| Compound | Space group | Functional | Remark | top zone-centre optical mode [cm⁻¹] |
|---|---|---|---|---|
| orthorhombic NbIrAgPt intermetallic | Pmmm, no. 47 | MACE-MPA-0 (machine-learned potential) | without LO-TO splitting | 203 |
| tetragonal ordered Hg0.2Cd0.8Se | I-4, no. 82 | r²SCAN | without LO-TO splitting | 188 |